Simulation summary

HSE06 run on AuKO8Se2 (space group P-1) finished: calculated smallest direct gap = 3.940 eV, median energy of the optical transitions = 9.309 eV
PET-MAD-S 1.6 (machine-learned potential) run on CaH6Ti (space group R-3m) (remark: doubtful: the cell is unstable against strain in DFT) finished: elastic constant C44 = 23.50 GPa, Poisson's ratio (Hill average) = 0.254, longitudinal speed of sound in a polycrystal = 5.656 km/s, transverse speed of sound in a polycrystal = 3.250 km/s, elastic Debye temperature = 505.8 K
LDA run on FeGe2MnY (space group I-4m2), (001) plane strained biaxially by +0.75% finished: energy relative to the unstrained cell = 1.123 meV/atom, mean in-plane stress, positive in tension = 1.635 GPa
PBEsol run on F8TlV (space group Amm2) finished: volume = 13.5 Å³/atom
B3PW91 run on Ag2RbSe2Tl (space group P-3m1), P-3m1 atomic arrangement with 62% mixed pairs (remark: doubtful: it includes the strain energy of another functional's geometry) finished: energy relative to the P-3m1 order with 25% unlike pairs = 14.13 meV/atom
SCAN+rVV10 run on β-PbO2 (space group P42/mnm), +1% biaxial strain in the (001) plane finished: energy relative to the unstrained cell = 1.092 meV/atom, mean in-plane stress, positive in tension = 1.688 GPa
HSE06 run on Bi2K2LiRb3 (space group R-3m) finished: volume = 42.2 Å³/atom
r2SCAN run on Hf2Co3Ga (space group R-3m) finished: formation energy = -0.35 eV/atom
PBEsol run on SbTe6Ti3 (space group R-3) (remark: without LO-TO splitting) finished: highest zone-center phonon = 270 cm-1
MACE-MPA-0 (machine-learned potential) run on Co2MnPt8 (space group C2/m) finished: volume = 14.8 Å³/atom
PBE0 run on Ag2CdGeS4 (space group Pmn21) finished: calculated smallest direct gap = 2.475 eV, median energy of the optical transitions = 7.503 eV [experiment: Ag2CdGeS4 (orthorhombic, Pna2_1, Pna21): band gap = 2.32 eV]
r2SCAN run on cubic CoLaO3 (space group Pm-3m) finished: density of states within about 0.2 eV of the Fermi level = 0.829 states/eV per atom, spin polarisation near the Fermi level = -80.90 %
PBEsol+SOC run on Al2GeMn (space group Cmcm), magnetic moments reversed on every other (001) plane (remark: doubtful: the average over energy may be far from the value at the Fermi level itself, and can even change the other way) finished: density of states within about 0.4 eV of the Fermi level = 0.417 states/eV per atom
r2SCAN+SOC run on Cu3Pt5 (space group P4/mmm) finished: volume = 13.9 Å³/atom
PBEsol run on GaIrTaTc (space group P4_2/mmc), at the lattice parameters of TaTcIrAl finished: density of states within about 0.2 eV of the Fermi level = 0.146 states/eV per atom
WC run on Li3Nb2Pt (space group Pmm2) (remark: doubtful: it includes the strain energy of another functional's geometry) finished: formation energy = 0.15 eV/atom
AM05 run on In2OY6 (space group Fm-3m) finished: volume = 24.5 Å³/atom
vdW-DF run on SnV (space group P6/mmm), (10-10) plane strained biaxially by +2%, remaining dimensions unchanged finished: density of states within about 0.2 eV of the Fermi level = 0.876 states/eV per atom
GW (G₀W₀@PBEsol) run on GeIr2Zn (space group Fm-3m) finished: calculated band gap = 0.00 eV
DD-RSH-CAM run on C6Al2Cl10N2S4 (space group P-1), at 1 GPa finished: calculated smallest direct gap = 2.319 eV
AM05 run on Al2B2NP3 (space group P3m1) (remark: doubtful: it includes the strain energy of another functional's geometry) finished: formation energy = -0.45 eV/atom
PBEsol run on AgAlCdTe3 (space group Cm), (001) plane strained biaxially by +0.8% finished: volume = 31.6 Å³/atom
r2SCAN+rVV10 run on NbW2S5Se (space group P3m1) finished: formation energy = -0.79 eV/atom
SevenNet-l3i5 (machine-learned potential) run on LaOTe (space group Cmce), (001) plane strained biaxially by +0.5% finished: volume = 23.9 Å³/atom
MACE-MPA-0 (machine-learned potential) run on Na2ScInCl6 (space group R3) finished: volume = 28.5 Å³/atom
PBEsol run on FeO6Sb2Sr (space group R3), at the lattice parameters of CaFeSb2O6 finished: bulk modulus = 76 GPa
PET-OMat-S (machine-learned potential) run on UCoGa5 (space group P4/mmm), +1% uniaxial strain along [001] (remark: without LO-TO splitting) finished: highest zone-center phonon = 244 cm-1
r2SCAN run on Co3Cr2 (space group I4/mmm), external pressure of 5 GPa (remark: doubtful) finished: spin polarisation near the Fermi level = -12.15 %, largest spin moment on one atom = 1.482 μB
LDA run on Pb2SeTe (space group P4/mmm) (remark: doubtful: it includes the strain energy of another functional's geometry) finished: energy relative to the Imma order = 14.85 meV/atom
r2SCAN+rVV10 run on Nb2ReSe8W (space group Pmm2) finished: lattice constant a = 3.411 Å, lattice constant b = 12.79 Å, lattice constant c = 5.842 Å, density = 7.736 g/cm³, mean distance to the nearest neighbour = 2.553 Å
HSE03 run on CoPtAg2Al4 (space group P4mm) finished: calculated band gap = 0.00 eV
vdW-DF3-opt1 run on As4CaSr (space group C2/m) finished: calculated band gap = 0.00 eV